Calculated properties

## Mg10Ag3Ga3 (space group P-62m)
r2SCAN results
maximum ρλ over the transport axes: 21.4 ×10⁻¹⁶ Ω m²

## Rh4MnY2Ge3 (space group #115)
r2SCAN results
maximum ρλ over the transport axes: 45.8 ×10⁻¹⁶ Ω m²

## Ir5NbTi6 (space group #65)
r2SCAN results
maximum ρλ over the transport axes: 22.3 ×10⁻¹⁶ Ω m²

## Zn2RhTi (space group #59)
r2SCAN results
maximum ρλ over the transport axes: 16.2 ×10⁻¹⁶ Ω m²